With DFT (r2SCAN), we obtain for Mn2FeSi (F-43m, No. 216) a crystallographic density Dx of 7.13 g/cm^3, an energy relative to competing phases of 53 meV atom⁻¹, an E_coh per atom of 4.17 eV per atom and a D(EF) of 0.39 per eV per atom.
With hybrid DFT (HSE06), we obtain for ZnCrO(PO4) (C2/c, No. 15) a largest atom-resolved magnetic moment of 2.37 μB, a magnetization of 0.00 T and a ferromagnetic stabilization energy relative to the lowest competing magnetic order of -18 meV per magnetic atom.